First-principles data

## sodium indate (space group P4mm), on the lattice of CuInO2
PBEsol+D3 results
remark: doubtful
D(E) averaged from about 0.2 eV below to about 0.2 eV above EF: 0.098 states/eV per atom

## Cr2PBr2I (space group Pmm2)
rev-vdW-DF2 results
D(E) averaged from about 0.2 eV below to about 0.2 eV above EF: 0.317 states/eV per atom
spin polarization P close to the Fermi level: 99.93 %
largest atomic spin magnetic moment: 3.211 μ_B

## NbWSe4, sheet
GFN1-xTB (tight binding) results
D(E) averaged from about 0.2 eV below to about 0.2 eV above EF: 0.687 states/eV per atom

## MnCo (space group P-6m2)
DFT-LDA results
D(E) averaged from about 0.2 eV below to about 0.2 eV above EF: 1.242 states/eV per atom
average Fermi velocity: 3.317 10⁵ m/s